DFT results

Crystal & Case & Method & Remark & ²⁹Si isotropic hyperfine coupling constant [MHz] & Silicon-29 dipolar hyperfine coupling constant (A∥ − A$_{iso}$)/2 [MHz] \\
\hline
c-silicon & (In$_\text{Si}$–Se$_\text{Si}$) defect complex, charge 0, spin 1/2, about C3v symmetry, nucleus: Si with 3 Si at 2.34 Å and 1 Se at 2.48 Å, with the most spin, mean of 3 alike & r2SCAN on HSE06 geometries & probably depends on the cell's size; the isotropic part lacks core polarization & -40.2 & -13.3 \\